ωB97M-V//ωB97X-D3(BJ) run on gaseous V(NEtMe), name: (ethylmethylamido)vanadium finished: V 4s character of the added electron's orbital in the geometry-optimised anion = 75 %, added-electron orbital character not attributable to occupied free-atom shells (geometry-optimized anion) = 19 %, r_rms of the extra electron's orbital in the relaxed anion = 2.7 Å
ωB97M-V//ωB97X-D3(BJ) run on gaseous V(NMe2), name: (dimethylamido)vanadium finished: V 4s character of the added electron's orbital in the geometry-optimised anion = 75 %, added-electron orbital character not attributable to occupied free-atom shells (geometry-optimized anion) = 19 %, r_rms of the extra electron's orbital in the relaxed anion = 2.7 Å